1. tetragonal CuFeIr6 in P4/mmm, -1.2% uniaxial strain parallel to [110]: HSE12s D(E) averaged from about 0.2 eV below to about 0.2 eV above E_F 0.631 states/eV per atom, DOS spin polarization near E_F -34.22 %, max. atomic spin moment m_s 3.817 Bohr magnetons